Computed values

Task: estimate the r2SCAN on HSE06 geometries result for arsenic incorporated on the nitrogen sublattice (As_N) in GaN (charge +1, spin 1/2, about C1 symmetry, nucleus: Ga with 3 N at 1.90 to 1.91 Å and 1 As at 2.36 Å, 2.36 Å from the atom with the most spin) (remark: the isotropic part lacks core polarization; in a test radical the isotropic part was over 25% off the all-electron value).
Answer: A_iso(⁶⁹Ga) -90.1 MHz and axial hyperfine coupling constant b of ⁶⁹Ga (with A∥ = a + 2b) 27.7 MHz